We ran DFT-r2SCAN on La2ZnO4 in C2/m and found that its r2SCAN gap without the coupling is 3.57 eV.
When monoclinic C$_{12}$H$_{13}$NO$_{3}$S in P2$_{1}$ is calculated with DFT-r2SCAN, the r2SCAN gap without the coupling is 3.91 eV.
We ran DFT-r2SCAN on trigonal Ca2 Cl9 Rb3 Sr1 in P$\bar{3}$m1 and found that its r2SCAN gap without the coupling is 5.64 eV.
When orthorhombic Bi1 Hf1 Li1 S4 in Imma is calculated with DFT-r2SCAN, the r2SCAN gap without the coupling is 1.39 eV.
When monoclinic P1 Sb3 Sn2 Zn2 in C2 is calculated with DFT-r2SCAN, the r2SCAN gap without the coupling is 0.33 eV.
We ran DFT-r2SCAN on cubic Cu6 Ge1 Mo1 S8 in F$\bar{4}$3m and found that its r2SCAN gap without the coupling is 0.14 eV.
When cubic F6 Ga1 Li1 Tl2 in Fm$\bar{3}$m is calculated with DFT-r2SCAN, the r2SCAN gap without the coupling is 4.73 eV.
We ran DFT-r2SCAN on tetragonal Ge1 O5 Sr3 in P4/ncc and found that its r2SCAN gap without the coupling is 3.67 eV.
We ran DFT-r2SCAN on PbPdF4 in I4/mcm and found that its r2SCAN gap without the coupling is 1.42 eV.
We ran DFT-r2SCAN on KGaF4 in Cmcm and found that its r2SCAN gap without the coupling is 6.48 eV.
When monoclinic In5 Rb1 S8 in C2/m is calculated with DFT-r2SCAN, the r2SCAN gap without the coupling is 1.93 eV.
When GaAlSeS in P3m1 is calculated with DFT-r2SCAN, the r2SCAN gap without the coupling is 1.67 eV.